Simulation summary

praseodymium aluminate (space group R-3c, no. 167); r2SCAN; mean force-constant self-term for Pr: 209 N/m; mean force-constant self-term for Al: 325 N/m; mean force-constant self-term for O: 217 N/m